Simulation summary

With r²SCAN+rVV10, we obtain for the reaction B-N + HCl → B-Cl + H-N of one molecule with one B-N bond in non-crystalline sp² BN (at one 1.44 Å bond picked for a low transition state, with the attacked B bonded to 3 N, and the leaving N to 3 B at angles of 106° and 112° to the bond, at the transition state) (remark: the glass is a bond-switching model; the highest of 2 saddles) an imaginary frequency ω_i of the unstable mode in an otherwise rigid glass of 412 cm-1, an interatomic distance from the attacked B center to the leaving-group N of 1.50 Å, a B–Cl_mol distance at the attacked B of 3.21 Å, a d(Cl_molecule–H_transferred) of 1.48 Å and a N(leaving)–H(transferred) distance of 1.39 Å.